First-principles data

zircon (ZrSiO<sub>4</sub>), Au diffusing interstitially, path: the lowest for long-range travel along one line, charge -1 / r²SCAN (remark: not checked against measurements) / migration barrier 0.30 eV
α-quartz SiO2(0001) with 9.7 geminal silanols per nm², band of the O-H stretch of hydrogen-bonded OH bonded to Hf and Si (one mode per cell) at the reacting site after the step O-H* + HfCl4 → O-HfCl3* + HCl, 1.4 nm² cell / GGA-PBEsol (remark: not checked against measurements; the product may have lower forms; rough, from few k-points) / infrared intensity (per cell, summed over both in-plane directions) 1800 km/mol
additional He atom in a-Ta<sub>36</sub>Si<sub>14</sub>N<sub>50</sub>, in one cell, at the highest saddle of the easiest endless path, with nearby atoms Ta 1.88, N 1.96, N 1.97, N 1.99, N 2.16, Ta 2.29, Ta 2.41 Å away, without zero-point energy / r²SCAN (remark: not checked against measurements; a cell of the glass isn't fully settled; the settled glass's own saddles weren't calculated, which makes the barrier unsure; for H in metallic glasses such barriers are mostly above the measured ones; a learned potential made the glass) / activation energy of permeation (per atom, from He gas) 3.50 eV / activation energy of diffusion 2.92 eV
reaction MoH2Cp2* + O* → MoH2(Cp)* + cyclo[CH(O)CHCHCHCH]* on Mo(321) precovered with 10.8 O per nm², periodic surface cell of 1.67 square nanometres / harmonic transition-state theory on rev-vdW-DF2 (remark: this method missed its lab check on clean surfaces' barriers; an adsorbate's ring lies on the surface, and has nearly left its metal; an adsorbed state may be short-lived; it may split as it lands; the barrier may be far too high, as the path may not begin at the reactant's lowest pose; the layer rearranges into a higher form than its reference, and a lower one may exist; the barrier may be too low, as DFT didn't follow the whole path; DFT didn't follow the whole path; may be too fast, as any rise to the separated fragments isn't counted) / log10 of the forward rate constant in s⁻¹ (200 °C, per site at unit coverages) -18.0 / log10 of the forward rate constant in s⁻¹ (300 °C, per site at unit coverages) -12.7 / log10 of the forward rate constant in s⁻¹ (400 °C, per site at unit coverages) -8.9
a-InGaZnO (In:Ga:Zn = 4:2:3), In atom (bonded to 6 O; 3.73 Å from the defect) at an O vacancy holding one H (charge -1; as H on metal; the missing O was bonded to 3 In and 1 Zn; nearest metals In at 2.0 Å, In at 2.0 Å, Zn at 2.3 Å, In at 2.7 Å and Zn at 3.2 Å) / r²SCAN (remark: not checked against measurements; a learned potential made the glass; it may ionize in a larger cell; metals trap two of the electrons, and in HSE06 such forms are almost never as stable as charge +1; without the cell's charged background, about 0.2 eV higher per unit of positive charge; with the core hole its sign may differ) / initial-state In 1s binding-energy shift (relative to its element's mean in the defect-free film) -0.46 eV / initial-state In 1s binding-energy shift (relative to the same atom without the defect) -0.10 eV
clean Ge(100)-p(2×2) with buckled dimers, band of the symmetric C-H stretch of CH3 bonded to C (4 modes per cell) at the reacting site after the step Hf(NEtMe)4 → Hf(NEtMe)3* + NEtMe*, slab model with a cell area of 1.3 nm² / GGA-PBEsol (remark: not checked against measurements; another conformer than in r2SCAN+rVV10; the product may have lower forms) / infrared intensity (per cell, field normal to the surface) 14 km/mol
step CHCN* → CH* + CN* on the (001) surface of η2-CuAl (b < c < a) with Al/Cu termination / rev-vdW-DF2 (remark: this method missed its lab check) / activation barrier from the adsorbed reactant 2.12 eV
defect-free single crystal of face-centered cubic Cu, tension normal to (335) at 0 K, lateral lattice fixed, no shear, smallest cell so no slip is possible, tensile stress positive / RPBE / normal stress (at 0% strain) 0.0 GPa / normal stress (at 3% strain) 5.1 GPa / normal stress (at 6% strain) 9.1 GPa / normal stress (at 9% strain) 12.3 GPa / normal stress (at 12% strain) 14.7 GPa / normal stress (at 15% strain) 16.4 GPa
elemental ruthenium (No. 194), S at a vacancy trap site, S coordinated by 9 Ru, vacancy formation energy included, S referenced to gas-phase S<sub>2</sub> / PBEsol on rescaled r2SCAN geometries (remark: not checked against measurements) / solution energy (without zero-point energy) 0.85 eV / solution energy (with zero-point energy from r2SCAN) 0.86 eV
product complex of the gas-phase protolysis Ir(EtCp)(CO)2 + HCl → IrCl(CO)2 + EtCpH, singlet; EtCpH: 1-ethylcyclopentadiene / PBE0-D3(BJ)//ωB97X-D3(BJ) (remark: not checked against measurements) / enthalpy at 298 K relative to the separated reactants -32.0 kJ/mol
interstitial Ni in amorphous Y<sub>2</sub>O<sub>3</sub>, E<sub>F</sub> at midgap / r²SCAN (remark: not checked against measurements; a learned potential made the glass) / most stable charge state 1 e
HCl* → Cl* + H* elementary step on the (110) facet of Al<sub>3</sub>Ta (Al termination, 9.3 C/nm² precoverage), periodic surface cell of 1.4 square nanometres / optB88-vdW//rev-vdW-DF2 (remark: the same calculation in rev-vdW-DF2 missed its lab check on clean surfaces' barriers; the layer has a lower arrangement that the search missed; the barrier may be far too high, as the path may not begin at the reactant's lowest pose; the surface itself rearranges; the layer rearranges into a higher form than its reference, and a lower one may exist; the search may have missed a lower arrangement of the layer; may include a further rebuilding of the surface; any barrier to entering the layer is left out) / energy of the transition state relative to the gas-phase reactant 0.06 eV